DFT results

At the r²SCAN on HSE06 geometries level, silicon-site hafnium (Hf(Si)) in beta-silicon nitride (charge -1, spin 1/2, about Cs symmetry, nucleus: N with 3 Si at 1.72 to 1.76 Å, 3.19 Å from the atom with the most spin) (remark: in a test radical the isotropic part was over 25% off the all-electron value) shows an a_iso(¹⁴N) of 37.5 MHz and a ¹⁴N anisotropic hyperfine constant b (A∥ = a + 2b) of 1.92 MHz.